MgCd₂ZnO₄ (C2/m), Cu_Cd, substituted fraction x = 1/8 by DFT-LDA (remark: doubtful: the run may have ended in a false, metastable or unconverged electronic or spin state) => net spin moment of the cell 0.000 μB, largest spin moment on one atom 0.000 μB
Ag2VAsO6 (P-1), K substituting for Ag (3-fold site), 1 in 8 by DFT (PBEsol) => lattice constant a 6.404 Å, lattice constant b 6.413 Å, lattice constant c 7.196 Å, mean distance from the doped site to its 2 nearest neighbours 2.510 Å, change in volume per atom 1.589 %